Calculated properties

Calculations on a neutral P interstitial in HfPTe (C2/m) (30-atom cell, from the pure elements) with DFT (PBEsol) yield a ΔE_f of 2.36 eV.

With N12, we obtain for a neutral fluorine-site vacancy in Cs2KMoF6 (#225) (30-atom simulation cell, with respect to the elemental phases) (remark: doubtful: it includes the strain energy of another functional's geometry) a ΔE_f of 6.15 eV.